Calculated properties

Q: What does r2SCAN+rVV10 give for the reaction O-GaEt2* + H → O-GaEt(CH2CH2)* + H2 (hydrogen abstraction by a radical; following O-H* + GaEt3 → O-GaEt2* + C2H6; the grafted Ga is bonded to one O and one OH of the surface) on (101) surface of α-cristobalite SiO2 with 4.9 Q³ silanols per nm² (1.63 nm² cell)?
A: The H···H distance at the TS (bond formation) is 0.98 Å, the TS bond length of the scissile C-H bond is 1.30 Å and the lower limit on νi of the TS imaginary mode is 1029 1/cm.

Task: estimate the r2SCAN+rVV10 result for the reaction H* + H* → H2(g) (recombinative desorption) at the two atoms of one dimer (Si-H and Si-H) on 2×1 reconstructed (001) surface of 3C-SiC covered with H (1.52 nm² cell) (remark: other bonds change too).
Answer: transition-state interatomic distance of the H–H bond made in the reaction 0.99 Å, transition-state interatomic distance of the Si–H bond broken in the reaction, smaller of two values 1.68 Å, transition-state interatomic distance of the Si–H bond broken in the reaction, larger of two values 2.24 Å and minimum possible magnitude of the imaginary frequency at the saddle point 968 1/cm

Task: estimate the r2SCAN+rVV10 result for the reaction H2(g) + CH3* → H* + CH4(g) (exchange with a surface group; the molecule's H atom bonds to the surface group's C atom, and the rest of the molecule stays on the surface) at a surface Ga atom at the trench's edge on otherwise bare β2(2×4)-reconstructed GaAs(001) surface (a neighbouring As bears H, 2.55 nm² cell).
Answer: transition-state interatomic distance of the H–H bond broken in the reaction 1.02 Å and minimum possible magnitude of the imaginary frequency at the saddle point 1210 1/cm